- bare wurtzite ZnO(10-10), ordered monolayer of the thiol C12H10S (R-SH → RS* + H*, R = biphenyl-4-yl, H* on a surface anion), 2.98 molecules per nm², 1 per cell: rev-vdW-DF2 average number of bonds formed with the substrate 2 per molecule, average S–Zn bond length (molecule–surface) 2.41 Å